Simulation summary

According to DFT-PBEsol, GeSiO4 [P21] has a smallest interatomic separation of 1.620 Å.
According to DFT-PBEsol, AgP2 [P21/c] has a smallest interatomic separation of 2.195 Å.